crystal; case; functional; remark; Bader charge of O (ground state) [e]; Bader charge of O (with the core hole, counting its charge) [e]
α-cristobalite SiO2(101) surface with 4.9 single silanol groups per nm²; "surface O atom (bonded to Si, and to W of the adsorbate; 0.1 Å below the adsorbate-free surface's top heavy atom) beside the adsorbed product of the step O-WF5* + Si2H6 → O-WHF4* + SiH2(SiH3)F (earlier: WF6 binds at O-H and loses F as HF), surface coverage 0.61 nm⁻²"; r2SCAN on r2SCAN+rVV10 geometries; the product may have lower forms; -1.31; -0.79